DFT results

LuAuO2 [R-3m], temperature: 300, mass of: Au, mass: 63.5 / Boltzmann equation in r2SCAN, with Au's mass set to 63.5 / κ_l,avg (300 K, BTE, r2SCAN, mass of one element modified) 10.60 W m-1 K-1 / lattice thermal conductivity along the most conductive direction at 300 K (BTE, r2SCAN, atomic mass of one element changed) 10.94 W m-1 K-1 / minimum over directions of the lattice thermal conductivity κ_l at 300 K from r2SCAN Boltzmann transport with mass substitution on one element 10.43 W m-1 K-1 / κ_lat anisotropy ratio (max/min) at 300 K from the r2SCAN phonon BTE with mass substitution on a single element 1.05 / r2SCAN BTE isotope-pure κ_ph at T = 300 K, averaged over directions, with one element assigned a different mass 10.60 W m-1 K-1 / average phonon linewidth-to-frequency ratio at 300 K from the r2SCAN Boltzmann transport equation with the mass of one element modified 4.25 %
LiCu3Hf2O6 [C2/m] / r2SCAN+U / bulk modulus 105 GPa
YTiRuO6 [P2_1/m] / r2SCAN / bulk modulus 130 GPa
Mg11Cu2Sb8 [P-1] / r2SCAN / bulk modulus 44 GPa
Ge4Se3S [P-1], (1-12) surface / r2SCAN+rVV10 / surface energy per unit area 0.33 J/m2
Ti2SnO6 [P-31m], temperature: 300 / HSE06 / lattice thermal conductivity along the c axis at 300 K (BTE, HSE06) 7.16 W m-1 K-1
Li2Mg2S3 [P63/mmc] / HSE06+D3 / ΔH_f -1.62 eV per atom
FeSO4 [Pnma] / r2SCAN+U, with HSE06's ε∞ / highest zone-centre vibrational frequency including the LO shift 1239 cm⁻¹ / width of the negative-permittivity region between 770 and 1250 cm⁻¹ 55 cm⁻¹
Na2InAlTe4 [I-4] / r2SCAN+rVV10 / average volume per atom 35.0 Å³/atom
Sc6SiS5 [C2/m] / r2SCAN / mass density 3.48 g/cm3 / energy relative to competing phases 3 meV per atom / cohesive energy per atom 5.55 eV per atom / total density of states (TDOS) at E_F 0.42 per eV per atom
CaCoN [P4_2/mmc], temperature: 300 / HSE06 (remark: without scattering by spins, k-mesh untested) / largest principal value of the lattice thermal conductivity tensor at 300 K (HSE06, phonon BTE) 25.91 W m-1 K-1 / isotopically pure mean κ_L at 300 K (HSE06, BTE) 20.08 W m-1 K-1 / κ_L along a at 300 K (HSE06, BTE) 25.91 W m-1 K-1 / κ_lat along the b axis at 300 K from the phonon Boltzmann equation in HSE06 25.91 W m-1 K-1 / lattice thermal conductivity along the c axis at 300 K (BTE, HSE06) 7.54 W m-1 K-1
CaGeN2 [P4_12_12] / r2SCAN / low-frequency dielectric constant 13.1
NO2F [Fmm2] / r2SCAN+rVV10 / average volume per atom 13.1 Å³/atom
Pr2AlGe4 [Pnma] / PBEsol / bulk modulus 76 GPa
BaTa3S7 [P-6] / PBEsol / ΔH_f -1.25 eV per atom
TlGaGeSiO6 [I41/a], (101) surface / r2SCAN (remark: perhaps lowered by a distortion) / surface energy per unit area 0.98 J/m2
Bi13As2 [P-3m1] / r2SCAN+rVV10 / magnetic moment 0.00 μB/atom
HoMgRuH6 [F-43m] / r2SCAN / Allen-Dynes logarithmic average frequency ω_ln calculated with the r2SCAN functional 28.5 meV / clean-limit London penetration depth (r2SCAN) 116 nm / coherence length ξ of the defect-free superconductor calculated with the r2SCAN functional 5 nm / superconducting gap variation over the Fermi surface (r2SCAN) 26 % / electron–phonon coupling constant times mean square phonon energy in r2SCAN 7444 meV² / μ₀H_c(0 K) 395 mT
Zn2VN3 [Cmc2_1], temperature: 300, carriers: electrons, doping: 19 / r2SCAN / P-wave modulus M as provided to AMSET 270 GPa
CaCuP3 [P2_12_12_1], (001) slab / r2SCAN / valence band maximum below the vacuum level 3.68 eV
LiSrO [P4/nmm] / PBEsol / ΔH_f -1.86 eV per atom
InBi3 [P4/nmm] / r2SCAN+rVV10 / ΔH_f 0.07 eV per atom
CuCdPtO4 [P2/m] / HSE06 / calculated bandgap 1.42 eV
Ca7(CN2)3F8 [R-3m] / r2SCANh / low-frequency dielectric constant 6.9